First-principles data

[r²SCAN] Eu4 O1 Sb2 (space group I4/mmm): theoretical band gap = 0.00 eV
[evGW0@r2SCAN] sodium lithium indium fluoride NaLi₂InF₆ (space group R3): theoretical band gap = 9.95 eV
[PBEsol+D3(BJ)] magnesium zinc oxide MgZnO₂ (space group C2/m): theoretical band gap = 2.14 eV [experiment: Mg0.5Zn0.5O (alloy): band gap = 4.5 eV (film, metastable solid solution)]
[GGA-PBEsol] Ca2N2I (space group C2/c): theoretical band gap = 0.00 eV
[GLLB-SC] C1 F1 N1 (space group I4mm), at 4 GPa: theoretical band gap = 9.55 eV
[r²SCAN] Pb4 Se3 Sr1 Te2 (space group Cm): theoretical band gap = 1.33 eV
[LDA] ruthenium sulfide RuS₂ (space group P6₃/mmc): theoretical band gap = 0.00 eV [experiment: RuS2 (Pa-3): band gap = 1.3 eV]
[GGA-PBEsol] intermetallic Fe₂IrRh₃Pt₃ (space group Cm), +0.5% biaxial strain in the (010) plane (remark: not the ground state): theoretical band gap = 0.00 eV
[r²SCAN] Mg2C3 (space group C2/m): theoretical band gap = 1.87 eV
[HSE] rubidium tin telluride Rb₂Sn₃Te₅ (space group C2/m): theoretical band gap = 0.44 eV
[r²SCAN] calcium vanadium oxide Ca₂V₃O₈ (space group C2/m), +1.5% biaxial strain in the (001) plane, other dimensions held: theoretical band gap = 0.36 eV
[GW (G₀W₀@HSE06)] lead strontium calcium sulfide Pb₂SrCaS₄ (space group P2/m): theoretical band gap = 2.71 eV
[v2-sregTM] TiV5C4 (space group P4/m): theoretical band gap = 0.00 eV
[SCAN+rVV10] intermetallic TaPt₂Al₅ (space group I4/mmm), on the lattice of TaNi2Al5: theoretical band gap = 0.00 eV
[HSE] H1 Li3 Se1 (space group Pm3̄m), +0.5% biaxial strain in the (111) plane: theoretical band gap = 4.47 eV
[WC] niobium sulfide NbS (space group P6̄m2), +2.25% biaxial strain in the (0001) plane: theoretical band gap = 0.00 eV